First-principles data

Formula & Space group & System & Functional & Remark & Result \\
\hline
orthorhombic BaAu$_{5}$Ga$_{3}$ & Cmcm & - & r²SCAN & - & mass density 11.71 g/cm³; formation energy ΔE$_{cp}$ relative to the most competing phases 25 meV per atom; E$_{coh}$ 3.50 eV atom⁻¹; Fermi-level density of states 0.34 per eV per atom \\
tetragonal Co$_{5}$Ni$_{4}$(211) slab & I4/mmm & - & r²SCAN & - & work function φ 4.46 eV \\
CuGaSeS & I212121 & - & r²SCAN & no self-trapped carrier was found & hole self-trapping energy 0.00 eV \\
Cs3PbCu4(SO4)8 & P1 & - & r2SCAN+U & - & mean atomic volume 14.6 Å³/atom \\
orthorhombic Ca$_{2}$Pd$_{4}$Al$_{3}$ & Cmce & - & r2SCAN+rVV10 & - & Wulff-averaged surface energy 1.372 J/m²; area fraction of the dominant facet family in the Wulff shape 29 %; particle flatness (Wulff model) 1.08; elongation of the Wulff shape 1.05; equilibrium crystal shape (ECS) sphericity Ψ 0.96; formation energy ΔE$_{f}$ for a 5 nm crystallite -0.632 eV atom⁻¹ \\
rhombohedral PdTa$_{11}$N$_{12}$ & R32 & treated as non-magnetic & r²SCAN & - & formation energy -1.16 eV atom⁻¹ \\
monoclinic Ba$_{3}$Pb$_{2}$S$_{7}$ & P2$_{1}$/c & - & HSE & - & calculated energy band gap 2.14 eV \\
hexagonal Ti$_{3}$SiN$_{2}$ & P6$_{3}$/mmc & O at an interstitial site (O$_\text{i}$) & r²SCAN & - & interstitial oxygen binding energy 2.61 eV; relaxation volume of one O interstitial 4.5 Å3; difference in total cell magnetic moment (with minus without one interstitial O atom) 0.00 Bohr magnetons \\
tetragonal YNi$_{4}$In$_{6}$ & I$\bar{4}$2m & - & r²SCAN & - & calculated energy band gap 0.00 eV \\
orthorhombic HfRhGe(201) slab & Pnma & - & r²SCAN & - & work function φ 4.14 eV \\
hexagonal tricobalt nitride (Co$_{3}$N) & P6$_{3}$22 & dilute V impurity & r²SCAN & - & V solution enthalpy -1.40 eV; V solution enthalpy at saturation 1.31 eV; lattice volume change per dissolved vanadium atom 2.1 Å3 \\
Ta2Cu & P4/nmm & - & r²SCAN & - & compression modulus 198 GPa \\
NaMg4(AsO4)3 & I-42d & - & r2SCAN+rVV10 & - & shear elastic modulus 67 GPa; E 170 GPa \\
melilite-type Ba$_{2}$ZnGe$_{2}$O$_{7}$(101) slab & - & - & band alignment in G0W0 (on r2SCAN's bands) & about 1.2 eV less on a face of like energy & conduction-band discontinuity ΔE$_{C}$ with respect to CdTe (one-shot GW, lowest-energy surface) 3.01 eV \\
columbite cadmium metaniobate & - & - & r2SCAN+rVV10 & - & compression modulus 147 GPa \\
WC-type niobium(III) nitride & P$\bar{6}$m2 & F at an interstitial site (F$_\text{i}$) & r²SCAN & - & interstitial fluorine binding energy -0.45 eV; relaxation volume of one F interstitial 10.5 Å3; difference in total cell magnetic moment (with minus without one interstitial F atom) 0.00 Bohr magnetons \\